{"compound": "anti-ThCr2Si2-type Gd2BiO2", "system": "fluorine-on-oxygen substitution, with 25% fluorine", "method": "LDA+U", "density of states within about 0.4 eV of the Fermi energy [states/eV per atom]": 0.191, "spin polarization near EF [%]": 4.24, "total magnetic moment per cell [μ_B]": 28.1, "largest single-site spin moment (m_max) [μ_B]": 6.872}
{"compound": "trigonal AuCuSn2", "space_group": "P-3m1, no. 164", "method": "r2SCAN+SOC", "density of states within about 0.4 eV of the Fermi energy [states/eV per atom]": 0.316}
{"compound": "monoclinic Sc5SiS5", "space_group": "C2/m, no. 12", "system": "hafnium-on-scandium substitution (site 1 of 3), 1 in every 20 substituted", "method": "r2SCAN+SOC", "density of states within about 0.4 eV of the Fermi energy [states/eV per atom]": 0.236}
{"compound": "rhombohedral VSn3S8", "space_group": "R-3m, no. 166", "method": "r²SCAN", "remark": "doubtful: the run may have ended in a false, metastable or unconverged electronic or spin state", "density of states within about 0.4 eV of the Fermi energy [states/eV per atom]": 0.406, "spin polarization near EF [%]": 61.56, "largest single-site spin moment (m_max) [μ_B]": 1.122}